compound & system & functional & remark & result \\
\hline
heterostructure of monolayer GaSe on polar monolayer CuBiP2Se6 & √3×√3 GaSe on the Cu-free side of the 1×1 polar layer, rotated 30°, polar layer strained to match and polarized away from the interface & HSE06 on r2SCAN+rVV10 geometries & not checked against measurements & valence band maximum relative to the vacuum above (at 0.36 of the way from Γ to M in the supercell's folded zone) -6.155 eV; layer-projected weight of the valence band maximum (VBM) on layer 1 from the bottom 34 %; layer-projected weight of the valence band maximum (VBM) on layer 2 from the bottom 66 %; E_CBM at the supercell Γ point with the upper vacuum level set to zero -3.995 eV; fraction of the CBM probability density in layer 1 from the bottom 97 %; fraction of the CBM probability density in layer 2 from the bottom 3 % \\
a bilayer of GaSe-type In2SeTe (Se-In-In-Te from the bottom) on GaSe-type In2SeTe (Te-In-In-Se from the bottom) in AbbA BaaB stacking & sites lettered from the bottom, anions in capitals & LDA & not checked against measurements & valence band edge referenced to the upper vacuum level -5.399 eV; conduction band edge E_c relative to the vacuum level on the upper side -4.476 eV \\
bilayer of BiTeBr (Br-Bi-Te from the bottom) on BiTeBr (Te-Bi-Br from the bottom) in AbC BcA stacking & bottom-up stacking notation, uppercase anions & r2SCAN+rVV10 & not checked against measurements & vacuum-aligned VBM (upper-side vacuum as zero, at 0.20 of the Γ-to-K path) -5.926 eV; layer-projected weight of the valence band maximum (VBM) on layer 1 from the bottom 50 %; layer-projected weight of the valence band maximum (VBM) on layer 2 from the bottom 50 %; Γ-point CB edge position vs. top vacuum level -4.086 eV; fraction of the CBM probability density in layer 1 from the bottom 50 %; fraction of the CBM probability density in layer 2 from the bottom 50 % \\
a 5-layer stack of InSe in AbbA BccB CaaC BccB CaaC stacking & sites lettered from the bottom, anions in capitals & rev-vdW-DF2 & not checked against measurements & valence band edge referenced to the upper vacuum level -5.590 eV; conduction band edge E_c relative to the vacuum level on the upper side -5.073 eV \\
antiparallel bilayer of MoGe2N4 in AbBcBbA CbBaBbC stacking & bottom-up stacking notation, uppercase anions & optB86b-vdW & not checked against measurements & valence band edge referenced to the upper vacuum level -5.640 eV; conduction band edge E_c relative to the vacuum level on the upper side -4.697 eV \\
single-layer SnS-type SnGeS2 with upper Ge/S and lower Sn/S atoms & structural relaxation initialized in a polar state & r2SCAN+rVV10 & not checked against measurements & valence band edge E_v at the zone centre relative to the vacuum above the top surface -5.388 eV; conduction band minimum at Y relative to the top vacuum level -3.702 eV \\
bilayer of ZrSSe (Se-Zr-S from the bottom) on ZrSSe (S-Zr-Se from the bottom) in AbC AbC stacking & bottom-up stacking notation, uppercase anions & rev-vdW-DF2 with spin-orbit coupling & not checked against measurements & valence band edge E_v at the zone centre relative to the vacuum above the top surface -5.850 eV; layer-projected weight of the valence band maximum (VBM) on layer 1 from the bottom 50 %; layer-projected weight of the valence band maximum (VBM) on layer 2 from the bottom 50 %; M-point conduction-band minimum (CBM) measured from the upper-surface vacuum level -5.383 eV; fraction of the CBM probability density in layer 1 from the bottom 50 %; fraction of the CBM probability density in layer 2 from the bottom 50 % \\
5-layer stack of H-MoTe2 in AbA BcB AbA CaC AbA stacking & bottom-up stacking notation, uppercase anions & HSE06 on r2SCAN+rVV10 geometries & not checked against measurements & valence band edge E_v at the zone centre relative to the vacuum above the top surface -5.125 eV; layer-projected weight of the valence band maximum (VBM) on layer 1 from the bottom 11 %; layer-projected weight of the valence band maximum (VBM) on layer 2 from the bottom 46 %; layer-projected weight of the valence band maximum (VBM) on layer 3 from the bottom 33 %; layer-projected weight of the valence band maximum (VBM) on layer 4 from the bottom 8 %; layer-projected weight of the valence band maximum (VBM) on layer 5 from the bottom 1 % \\
single layer of NbOI2-type NbOBr2 & +2% strain along the M–O chain axis only, halide-bridged axis clamped, geometry relaxed from a polar starting point & PBEsol with spin-orbit coupling & not checked against measurements & valence band maximum relative to the vacuum above (at 0.08 of the way from X to S) -5.626 eV; conduction band minimum at Y relative to the top vacuum level -4.671 eV \\
single-layer SnS-type PbGeTe2 with upper Ge/Te and lower Pb/Te atoms & structural relaxation initialized in a polar state & PBEsol & not checked against measurements & valence band edge referenced to the upper vacuum level -4.689 eV; conduction band edge E_c relative to the vacuum level on the upper side -3.694 eV \\
bilayer of MoSiGeN4 (N-Ge-N-Mo-N-Si-N from the bottom) on MoSi2N4 in AbBcBbA BaAcAaB stacking & stacking written from the bottom layer up, anion sites capitalized, lattice mismatch fully accommodated by strain & LDA & not checked against measurements & valence band edge referenced to the upper vacuum level -4.812 eV; conduction band edge E_c relative to the vacuum level on the upper side -3.921 eV \\
SnSSe (S-Sn-Se upward) on SnS2, AbC AcB stacked heterobilayer & stacking written from the bottom layer up, anion sites capitalized, lattice mismatch fully accommodated by strain & r2SCAN+rVV10 & not checked against measurements & valence band edge E_v at the zone centre relative to the vacuum above the top surface -6.234 eV; layer-projected weight of the valence band maximum (VBM) on layer 1 from the bottom 0.00 %; layer-projected weight of the valence band maximum (VBM) on layer 2 from the bottom 100 %; M-point conduction-band minimum (CBM) measured from the upper-surface vacuum level -5.092 eV; fraction of the CBM probability density in layer 1 from the bottom 26 %; fraction of the CBM probability density in layer 2 from the bottom 74 % \\